First-principles data

We ran r2SCAN+rVV10 with HSE06 band edges on an O-site vacancy in tantalum molybdenum oxide (Ta2Mo2O11) (R-3m, No. 166) (18h site at (0.16, 0.84, 0.08)) (remark: further charges may be stable) and found that its (+1/+2) thermodynamic transition level above the valence band edge is 3.30 eV and its (+1/+2) thermodynamic transition level below the conduction band edge is 0.73 eV.

When substitutional La on the Ba site in walstromite (BaCa2Si3O9) is calculated with r2SCAN with HSE06 band edges (remark: further charges may be stable), the number of singly occupied orbitals in the +1 charge state is 0.00 and the number of singly occupied orbitals in the 0 charge state is 1.